According to r2SCAN with the gap of G₀W₀@r2SCAN, with independent particles, AgMg2GaSe4 [I-42m, tetragonal] (gap: G0W0, wavelength: 532, pitch: 239, height: 266) has a film RI at 532 nm of 2.41 and a 532 nm k value of the film of 0.00.
At the r2SCAN with the gap of HSE06, with independent particles level, BaAu2O4 [I4_1/a, tetragonal] (gap: HSE06, wavelength: 532, pitch: 239, height: 266) shows a film RI at 532 nm of 2.45 and a 532 nm k value of the film of 0.00.